the surface reaction HCOOH_ads → HCOO_ads + H_ads on Rh(111) with 6.0 × 10¹⁴ cm⁻² of preadsorbed CO (slab area 1.01 × 10⁻¹⁴ cm² per cell) was studied in rev-vdW-DF2 (remark: this method missed its lab check on clean surfaces' barriers; the clean surface's value is doubtful), where its change in apparent activation energy relative to the clean surface, both measured from the gas phase equals -0.07 eV.
Within optB88-vdW//rev-vdW-DF2, the reaction Mo((CH3)3CN)2(N(CH3)2)2* → Mo((CH3)3CN)2(CH3NCH2)(N(CH3)2)* + H* on Mo(110) precovered with 3.4 N(CH3)2 per nm² (slab area 1.75 × 10⁻¹⁴ cm² per cell) (remark: the same calculation in rev-vdW-DF2 missed its lab check on clean surfaces' barriers; the layer rearranges into a higher form than its reference, and a lower one may exist; it binds differently on the clean surface) is found to have a change in apparent activation energy relative to the clean surface, both measured from the gas phase of 4.54 eV.
the reaction Ru(chd)(CO)3* + O* → Ru(cyclo[CH2CHCHCHCHCH])(CO)3* + OH* on Ru(0001) precovered with 7.5 O per nm² (1.59 nm² cell, chd: 1,3-cyclohexadiene) was studied in r²SCAN+rVV10//rev-vdW-DF2 (remark: the same calculation in rev-vdW-DF2 missed its lab check on clean surfaces' barriers; the clean surface's cell may differ in width), where its change in apparent activation energy relative to the clean surface, both measured from the gas phase equals 1.85 eV.
NH<sub>3</sub>* → NH<sub>2</sub>* + H* on Ir(111) at a MeCp precoverage of 1.9 nm⁻² (slab area 1.61 × 10⁻¹⁴ cm² per cell) was studied in RPBE//rev-vdW-DF2 (remark: the clean surface's cell may differ in width), where its change in apparent activation energy relative to the clean surface, both measured from the gas phase equals 0.26 eV.